{"formula": "Rh₂CoPtAl₄", "sg": "R-3m", "case": "+1% biaxial strain in the (0001) plane", "xc": "PBEsol", "perpendicular strain ε_⊥ along the (0001) normal [%]": -0.654}